DFT results

* W(110) surface, no adsorbates or surface termination groups, reaction TiCl4 → TiCl3* + Cl* (dissociative adsorption), 1.13 nm² cell: RPBE//r2SCAN+rVV10 (remark: not checked against measurements; other bonds change too) ΔE<sub>rxn</sub> from the separated reactants to the product -1.69 eV